We ran RPBE//rev-vdW-DF2 on OC(O)CC(O)O on the (111) surface of platinum (remark: the same calculation in rev-vdW-DF2 missed its lab check) and found that its formation energy (against H2O(g), CH4(g) and H2(g)) is 8.41 eV.